| Crystal | Symmetry | Theory | Remark | ΔH_mix relative to TiVO4 (P21) and TiNbO4 (P21) [meV per atom] |
|---|---|---|---|---|
| orthorhombic NbO8Ti2V | C222, No. 21 | DFT (PBE) | doubtful: it includes the strain energy of another functional's geometry | -40.31 |